Computed values

ZrMn2CSi in Cmcm, no. 63, FM state | mTASK | mean density of states in a window of roughly ±0.4 eV centred on E_F 0.522 states/eV per atom | degree of spin polarisation around E_F 9.70 % | largest atomic spin magnetic moment 2.733 μB
NbSi5CGe5 in P3m1 | r2SCAN | mean density of states in a window of roughly ±0.4 eV centred on E_F 0.367 states/eV per atom
Al7Pd2Y3 in R-3m, no. 166, +2% [0001] uniaxial strain | r2SCAN+rVV10 | mean density of states in a window of roughly ±0.4 eV centred on E_F 0.440 states/eV per atom
AgMnSc2C in P4/mmm, no. 123, +1.5% shear deformation between [001] and [110] | r2SCAN | mean density of states in a window of roughly ±0.4 eV centred on E_F 0.478 states/eV per atom | largest atomic spin magnetic moment 3.367 μB | E(ε) − E(0) 0.719 meV atom⁻¹ | shear component of the stress tensor 0.937 GPa
PdPt3Si4 in P-1, -4.5% uniaxial strain along [100] | AM05 | mean density of states in a window of roughly ±0.4 eV centred on E_F 0.261 states/eV per atom
C8H6N2O2Te4 in P-1, no. 2, at p = 1.5 GPa | BEEF-vdW | mean density of states in a window of roughly ±0.4 eV centred on E_F 0.075 states/eV per atom
PdNi6Co3Sn2 in P-3m1 | r2SCAN | mean density of states in a window of roughly ±0.4 eV centred on E_F 0.822 states/eV per atom | degree of spin polarisation around E_F -45.68 % | largest atomic spin magnetic moment 2.080 μB
GaInB2As4 in P1, no. 1, in the InGaB2P4 lattice | PBEsol | mean density of states in a window of roughly ±0.4 eV centred on E_F 0.062 states/eV per atom
CrMoW2N4 in P-6, no. 174 | BEEF-vdW | mean density of states in a window of roughly ±0.4 eV centred on E_F 0.530 states/eV per atom | degree of spin polarisation around E_F 26.80 % | largest atomic spin magnetic moment 1.181 μB
ReMo4S6Te4 in R3m, no. 160, at p = 1 GPa | rev-vdW-DF2 | mean density of states in a window of roughly ±0.4 eV centred on E_F 0.284 states/eV per atom
TiHfSe2Te2 in P3m1, no. 156 | rev-vdW-DF2 (remark: doubtful: the average over energy may be far from the value at the Fermi level itself, and can even change the other way) | mean density of states in a window of roughly ±0.4 eV centred on E_F 0.419 states/eV per atom
Co4TiZr3Ge4 in Pm, no. 6, +2.4% [100] uniaxial strain | MS1 | mean density of states in a window of roughly ±0.4 eV centred on E_F 0.653 states/eV per atom
InNi8 in I4/mmm, no. 139, spin-restricted | MS-B86bl | mean density of states in a window of roughly ±0.4 eV centred on E_F 1.829 states/eV per atom
In2B4PSb5 in P3m1, no. 156, -1.5% equibiaxial strain in (0001) | HLE17 | mean density of states in a window of roughly ±0.4 eV centred on E_F 0.312 states/eV per atom
HfZr2VN4 in Cm | r2SCAN | mean density of states in a window of roughly ±0.4 eV centred on E_F 0.270 states/eV per atom | largest atomic spin magnetic moment 1.865 μB
Ga7N6Sb in R3m | PBEsol | mean density of states in a window of roughly ±0.4 eV centred on E_F 0.096 states/eV per atom